Computed values

With r2SCAN, we obtain for ordered Ba0.5Sr0.5CaAg (C2/m, No. 12) (2/2 superlattice) a mean distance from Sr to its 14 nearest neighbours of 3.789 Å and a mean distance from Ba to its 14 nearest neighbours of 3.866 Å.

Calculations on BaCaAu6Ga2 (P4mm) (1 + 1 superlattice) with PBEsol yield a density of 11.24 g/cm³, a mean distance to the nearest neighbour of 2.690 Å, a lattice constant a of 4.726 Å, a lattice constant c of 9.913 Å, a mean distance from Ba to its 18 nearest neighbours of 3.566 Å and a mean distance from Ca to its 18 nearest neighbours of 3.477 Å.

Calculations on ordered Mg0.5Zn0.5S0.25Se0.75 (Cm, No. 8) with HSE06 yield a mean distance from Zn to its 4 nearest neighbours of 2.469 Å.

With r2SCAN, we obtain for TiTaSi4 (P2/c, No. 13) (2/2 superlattice) a density of states within about 0.4 eV of the Fermi level of 0.270 states/eV per atom, a shear modulus (Hill average) of 131.5 GPa, a Young's modulus (Hill average) of 313.6 GPa, a Poisson's ratio (Hill average) of 0.193, a longitudinal speed of sound in a polycrystal of 7.204 km/s and a transverse speed of sound in a polycrystal of 4.446 km/s.